DFT results

At the rev-vdW-DF2 level, an ordered monolayer of the sulfonic acid C10H5F17O3S (R-SO3H → RSO3* + H*, R = 1H,1H,2H,2H-perfluorodecyl, H* on a surface anion) on clean MgO(100) surface (packing density 3.79 molecules/nm², 2 per supercell) shows a number of gauche bonds in the tails of 0 per cell, a mean number of bonds to the surface of 2.5 per molecule and a mean bond length from the molecule's O to the surface's Mg of 2.16 Å.
According to rev-vdW-DF2, an ordered monolayer of the phosphonic acid C12H27O3P (R-PO(OH)2 → RPO3H* + ½ H2, R = dodecyl) on clean platinum (111) surface (packing density 3.75 molecules/nm², 1 per supercell) has a number of gauche bonds in the tails of 0 per cell, a mean number of bonds to the surface of 2 per molecule and a mean bond length from the molecule's O to the surface's Pt of 2.17 Å.
At the rev-vdW-DF2 level, an ordered monolayer of the thiol C11H22S (R-SH → RS* + H*, R = undec-10-enyl, H* on a surface anion) on bare (001)-oriented monoclinic HfO2 surface (packing density 2.53 molecules/nm², 2 per supercell) (remark: includes a rearrangement of the surface) shows a number of gauche bonds in the tails of 0 per cell, a mean number of bonds to the surface of 1 per molecule and a mean bond length from the molecule's S to the surface's Hf of 2.49 Å.
At the rev-vdW-DF2 level, an ordered monolayer of the thiol C18H38S (R-SH → RS* + H*, R = octadecyl, H* on a surface anion) on alpha-phase Al2O3 with a clean exposed (0001) plane (packing density 5.11 molecules/nm², 1 per supercell) shows a number of gauche bonds in the tails of 0 per cell, a mean number of bonds to the surface of 1 per molecule and a bond length from the molecule's S to the surface's Al of 2.21 Å.
At the rev-vdW-DF2 level, an ordered monolayer of the carboxylic acid C19H38O2 (R-COOH → RCOO* + ½ H2, R = octadecyl) on bare Ru(0001) (5.29 molecules per nm², 1 per cell) shows a number of gauche bonds in the tails of 0 per cell, a mean number of bonds to the surface of 2 per molecule and a mean bond length from the molecule's O to the surface's Ru of 2.10 Å.
According to rev-vdW-DF2, an ordered monolayer of the thiol C11H22S (R-SH → RS* + ½ H2, R = undec-10-enyl) on clean gold (111) surface (packing density 3.92 molecules/nm², 2 per supercell) (remark: without the metal adatoms that real thiolates bind; without the herringbone reconstruction) has a number of gauche bonds in the tails of 0 per cell, a mean number of bonds to the surface of 2 per molecule and a mean bond length from the molecule's S to the surface's Au of 2.47 Å.
According to rev-vdW-DF2, an ordered monolayer of the thiol C11H24OS (R-SH → RS* + ½ H2, R = 11-hydroxyundecyl) on clean aluminum (111) surface (packing density 4.15 molecules/nm², 2 per supercell) has a number of gauche bonds in the tails of 0 per cell, a mean number of bonds to the surface of 2 per molecule and a mean bond length from the molecule's S to the surface's Al of 2.46 Å.
At the rev-vdW-DF2 level, an ordered monolayer of the carboxylic acid C12H24O2 (R-COOH → RCOO* + H*, R = undecyl, H* on a surface anion) on clean GaN(10-10) surface (packing density 3.04 molecules/nm², 1 per supercell) shows a number of gauche bonds in the tails of 0 per cell, a mean number of bonds to the surface of 2 per molecule and a mean bond length from the molecule's O to the surface's Ga of 2.00 Å.
At the rev-vdW-DF2 level, an ordered monolayer of the phosphonic acid C8H19O3P (R-PO(OH)2 → RPO3H* + H*, R = octyl, H* on a surface anion) on unpassivated (110) face of rutile-structured SnO2 (packing density 2.33 molecules/nm², 1 per supercell) (remark: sensitive to the slab's thickness; protons moved, so the layer isn't quite the equation's product) shows a number of gauche bonds in the tails of 0 per cell, a mean number of bonds to the surface of 2 per molecule and a mean bond length from the molecule's O to the surface's Sn of 2.06 Å.
At the rev-vdW-DF2 level, an ordered monolayer of the thiol C18H38S (R-SH → RS* + ½ H2, R = octadecyl) on bare tetragonal W2N(001), of the β-Mo2N type (packing density 5.46 molecules/nm², 1 per supercell) shows a number of gauche bonds in the tails of 0 per cell, a mean number of bonds to the surface of 2 per molecule and a mean bond length from the molecule's S to the surface's W of 2.54 Å.
According to rev-vdW-DF2, an ordered monolayer of the phosphonic acid C18H39O3P (R-PO(OH)2 → RPO3H* + ½ H2, R = octadecyl) on clean nickel (111) surface (packing density 3.85 molecules/nm², 1 per supercell) has a number of gauche bonds in the tails of 0 per cell, a mean number of bonds to the surface of 2 per molecule and a mean bond length from the molecule's O to the surface's Ni of 1.96 Å.
According to rev-vdW-DF2, an ordered monolayer of the silanetriol C11H27NO3Si (O-H* + R-Si(OH)3 → O-Si(OH)2R* + H2O, R = 11-aminoundecyl) on (0001) surface of β-Si3N4 with OH and NH coverages of 6.0 and 6.0 nm⁻² (packing density 4 molecules/nm², 2 per supercell) (remark: the silanes aren't cross-linked) has a number of gauche bonds in the tails of 1 per cell, a mean number of bonds to the surface of 1 per molecule and a mean bond length from the molecule's Si to the surface's O of 1.68 Å.
According to rev-vdW-DF2, an ordered monolayer of the amine C4H11N (R-NH2 → RNH2*, R = butyl) on clean RuAl(110) surface (packing density 3.99 molecules/nm², 1 per supercell) (remark: r2SCAN+rVV10's magnetism here may be an artefact) has a number of gauche bonds in the tails of 0 per cell, a mean number of bonds to the surface of 1 per molecule and a bond length from the molecule's N to the surface's Ru of 2.24 Å.
At the rev-vdW-DF2 level, an ordered monolayer of the thiol C8H18S (R-SH → RS* + ½ H2, R = octyl) on clean NiAl(110) surface (packing density 4.33 molecules/nm², 1 per supercell) shows a number of gauche bonds in the tails of 0 per cell, a mean number of bonds to the surface of 2 per molecule, a bond length from the molecule's S to the surface's Ni of 2.27 Å and a bond length from the molecule's S to the surface's Al of 2.36 Å.
According to rev-vdW-DF2, an ordered monolayer of the carboxylic acid C5H10O2 (R-COOH → RCOO* + H*, R = butyl, H* on a surface anion) on bare tetragonal SrTiO3(001), TiO2-ended (packing density 4.95 molecules/nm², 3 per supercell) has a number of gauche bonds in the tails of 0 per cell, a mean number of bonds to the surface of 1.33 per molecule and a mean bond length from the molecule's O to the surface's Ti of 2.00 Å.
According to rev-vdW-DF2, an ordered monolayer of the alcohol C8H18O (R-OH → RO* + H*, R = octyl, H* on a surface anion) on uncoated beta-Ga2O3(010) (packing density 4.37 molecules/nm², 3 per supercell) has a number of gauche bonds in the tails of 0 per cell, a mean number of bonds to the surface of 1.33 per molecule and a mean bond length from the molecule's O to the surface's Ga of 1.93 Å.
At the rev-vdW-DF2 level, an ordered monolayer of the alcohol C8H18O (R-OH → RO* + H*, R = octyl, H* on a surface anion) on unpassivated (110) face of rutile-structured TiO2 (packing density 5.23 molecules/nm², 2 per supercell) (remark: sensitive to the slab's thickness; protons moved, so the layer isn't quite the equation's product) shows a number of gauche bonds in the tails of 0 per cell, a mean number of bonds to the surface of 1 per molecule and a mean bond length from the molecule's O to the surface's Ti of 2.35 Å.